Formula; System; Theory; Remark; pre-reaction HOMO level of the slab relative to E_vac [eV]; Lowest unoccupied energy level of the starting slab with respect to vacuum [eV]
otherwise chlorine-covered, 2×1-reconstructed (001) surface of silicon; reaction Si2Cl6(g) → Si2Cl5* + Cl* (dissociative adsorption) at the two atoms of one dimer (bare Si and bare Si), 2.36 nm² supercell; r2SCAN+rVV10; its k-points omit Γ, so the gap may be too wide; -6.07; -4.90